Compound; Theory; Result
La(100) [Fm-3m]/PtAs2(100) [Pa-3] interface; r²SCAN+rVV10; "shortest nearest-neighbour distance across the interface 2.78 Å; interface dipole barrier -2.43 eV"
VRh3(110) [Pm-3m]/La2Si2O7(011) [P21/c] interface; r²SCAN+rVV10; "shortest nearest-neighbour distance across the interface 1.90 Å; interface dipole barrier 3.01 eV"
BaNb4O6(001) [P4/mmm]/CdS(100) [F-43m] interface; r²SCAN+rVV10; "shortest nearest-neighbour distance across the interface 2.31 Å; interface dipole barrier -0.752 eV"
BaSrTi2O6(110) [I4mm] [perovskite (100)]/Cu3VSe4(100) [P-43m] interface; r²SCAN+rVV10; shortest nearest-neighbour distance across the interface 1.82 Å